| Compound | Case | Theory | Remark | Solute segregation energy from a bulk interstitial position in CuAl₂ (negative for binding) [eV] |
|---|---|---|---|---|
| interstitial N at the coincidence interface of Al-terminated θ-CuAl2(001) with Ta-terminated WC-type TaN(0001) | most stable interstitial site, one solute atom per 1.08 nm², matched at 3:15 surface cells, rotated by 15°, TaN strained by 0.1% and -3.7% | r2SCAN | not checked against measurements; an idealized interface, with no sites tried inside the TaN | -0.46 |